DFT results

r²SCAN gives a v_{Ca} (q = 0) center in BaCa₂As₂O₈ (R-3, No. 148) (26-atom cell, μi = μi(pure element)) a defect formation energy of 11.01 eV.

HSE predicts that a v_{O} (q = 0) center in Ti₆NO (P-31c, No. 163) (64-atom cell, μi = μi(pure element)) (remark: doubtful: it includes the strain energy of another functional's geometry) has a defect formation energy of 6.01 eV.

r2SCAN+rVV10 predicts that a v_{Si} (q = 0) center in Ti₅Si₃O (P6₃/mcm, No. 193) (36-atom cell, μi = μi(pure element)) has a defect formation energy of 3.53 eV.

HSE gives a v_{Pb} (q = 0) center (site 1 of 2) in lead tin sulfide Pb₄SnS₅ (C2/m, No. 12) (30-atom cell, μi = μi(pure element)) (remark: doubtful: it includes the strain energy of another functional's geometry) a defect formation energy of 1.46 eV.

GGA-PBEsol predicts that a v_{H} (q = 0) center (next to 6 H and 3 Lu) in lutetium(III) hydride (LuH₃) (P-3c1, No. 165) (24-site supercell, μ_H at the H-rich limit) has a defect formation energy of 1.18 eV.

GGA-PBEsol predicts that a Ga_{Zn} (q = 0) center (4-fold site) in intermetallic YZn₂Ga₂ (P4/nmm, No. 129) (30-atom cell, μi = μi(pure element)) has a defect formation energy of -0.02 eV.

r2SCAN+D3(BJ)-ATM predicts that a neutral Te vacancy (next to 3 Cu and 1 Ta) in Cu6TaVTe8 (P-4m2) (32-atom cell, from the pure elements) has a defect formation energy of 3.85 eV.

HSE predicts that a Kᵢ (q = 0) center in monoclinic potassium lutetium double tungstate (24-atom cell, μi = μi(pure element)) (remark: doubtful: it includes the strain energy of another functional's geometry) has a defect formation energy of 2.91 eV.

DFT-LDA predicts that a S_{Te} (q = 0) center (site 3 of 5) in MgCd₅STe₅ (P3m1, No. 156) (36-atom cell, μi = μi(pure element)) (remark: doubtful: it includes the strain energy of another functional's geometry) has a defect formation energy of -0.23 eV.

HSE gives a Liᵢ (q = 0) center in intermetallic Cs₂LiBi (Cmcm, No. 63) (32-atom cell, μi = μi(pure element)) (remark: doubtful: it includes the strain energy of another functional's geometry) a defect formation energy of 0.88 eV.

optPBE-vdW gives an Inᵢ (q = 0) center in In₅GaAs₃Sb₃ (P3m1, No. 156) (36-atom cell, μi = μi(pure element)) (remark: doubtful: it includes the strain energy of another functional's geometry) a defect formation energy of 1.98 eV.

GGA-PBEsol gives a v_{Au} (q = 0) center in intermetallic PtAu (P4/nmm, No. 129) (36-site supercell, μ_Au at the Au-rich limit) a defect formation energy of 0.89 eV.